Computed values

Mo3WO12, 2D sheet; r2SCAN meta-GGA; m_e*: 0.34 m₀
Al2B2N3P [Pmm2], 2 GPa; DFT-LDA; m_e*: 0.41 m₀
Mo4SSe7 [P3m1], biaxial ε_∥ = -0.5%, (0001) plane; PBE+D3(BJ); m_e*: 0.57 m₀
SnGe3Se4 [Pm], biaxial ε_∥ = +1.5%, (001) plane; DFT-LDA (remark: doubtful); m_e*: 0.37 m₀
Li2S3 [Cmc21]; DFT (PBE); m_e*: 0.61 m₀
GeSi3O8 [C2/m], +1.5% biaxial strain in the (100) plane; DFT (PBEsol); m_e*: 0.42 m₀
zircon-type ZrSiO4, biaxial ε_∥ = +1.5%, (001) plane; DFT (PBEsol) (remark: doubtful); m_e*: 3.07 m₀
demicheleite-(Br) (BiSBr), biaxial ε_∥ = +2%, (010) plane; revPBE+D3(BJ); m_e*: 0.40 m₀
MgCdZnO3 [P3m1]; DFT (PBEsol); m_e*: 0.20 m₀
Al2Ga3InP6 [R3]; DFT (PBEsol); m_e*: 0.14 m₀
PtZrS4 [P2/m]; DFT-LDA; m_e*: 0.47 m₀
Li5SbO5 [C2/m], uniaxial strain ε = -1.5% along [001]; DFT (PBEsol); m_e*: 0.54 m₀
Mo2SSe3 [Pmn21], biaxial ε_∥ = -2.4%, (001) plane; r²SCAN+D3(BJ) (remark: doubtful); m_e*: 0.50 m₀
NiO [R-3m], uniaxial strain ε = +2% along [11-20]; DFT (PBEsol) (remark: doubtful); m_e*: 0.92 m₀
ZrSSe, 2D sheet, biaxial in-plane strain ε = -1.6%; DFT (PBEsol); m_e*: 0.34 m₀
15R-SiC, biaxial ε_∥ = +1.5%, (0001) plane; PBE+D3; m_e*: 0.35 m₀ [observed: unstrained SiC (15R, R3m): electron mass = 1 m_e]
alpha-Ge3N4; PBE+D3; m_e*: 0.24 m₀
ZnGaAlO4 [R3m]; PBE+D3(BJ); m_e*: 0.25 m₀
chlorargyrite (AgCl), 1 GPa; r2SCAN meta-GGA; m_e*: 0.28 m₀ [observed: AgCl (Fm-3m) at ambient pressure: electron mass = 0.41 m_e (polaron)]
TiSiO4 [F-43m], 5 GPa; PBE+SOC; m_e*: 3.50 m₀
InYAl2N4 [Cm]; vdW-DF2; m_e*: 0.21 m₀
ZrHfBr8 [P2], using the HfZrCl8 cell parameters; DFT (PBE); m_e*: 1.55 m₀
Zn3CdSe3Te [Pmm2], sheared by +1.8% between the [010] and [100] axes; DFT (PBE); m_e*: 0.07 m₀
Ag2Mg3Te4 [P-43m]; DFT (PBEsol); m_e*: 0.09 m₀
BiSbTe3 [Cm]; r²SCAN+D3(BJ); m_e*: 0.12 m₀
AlGa3N4 [Pm]; r2SCAN meta-GGA; m_e*: 0.22 m₀
InGaO3 [Cm], +3% uniaxial strain along [001], other dimensions held; DFT-LDA; m_e*: 0.17 m₀
Mg4TeSeS2 [Cm]; DFT (PBEsol); m_e*: 0.23 m₀
Ag2HBr [P4/nmm]; DFT (PBE); m_e*: 0.52 m₀
SiO2 [Fd-3m], at 4.5 GPa; DFT (PBE); m_e*: 0.60 m₀ [observed: SiO2 (amorphous): electron mass = 0.5 m_e (film, tunnelling effective mass, thermally grown thin oxide, Fowler-Nordheim tunnelling)]
Mo3WS8 [Pmm2]; GFN1-xTB (tight binding) (remark: doubtful: it relaxed to a cell whose proportions differ from the given one's by over 8%); m_e*: 0.83 m₀
Sn3Cd3Cu2O8 [C2]; PBE+D3; m_e*: 0.52 m₀